Simulation summary

indium(III) phosphide (InP) (F4̄3m), ordered substitutional alloy with Bi occupying 1/8 of the P sites, neutral In8P7Bi cell of symmetry F-43m, in shear on (111) along [11-2], other stresses relaxed | r²SCAN | distance between the In-Bi neighbours that the load stretches most (at 31.5% shear strain) 2.899 Å | distance between the In-Bi neighbours that the load stretches most (at 35% shear strain) 2.938 Å | distance between the In-Bi neighbours that the load stretches most (at 38.5% shear strain) 2.974 Å | distance between the In-Bi neighbours that the load stretches most (at 42% shear strain) 3.009 Å